Calculated properties

transition-state theory on r²SCAN+rVV10 gives acetic acid adsorbed on model SiOCH: methylated a-SiO2, 2.8 Si-CH3 nm⁻², 1.4 OH nm⁻² (surface cell area 1.45 nm², p = 10 Pa) (remark: not checked against measurements; a lower, reacted state exists; one patch of a glass that a learned potential made; the slab may have a lower form) a base-10 logarithm of the equilibrium fractional coverage of the intact adsorbate at 250 °C, without reactions of -5.4.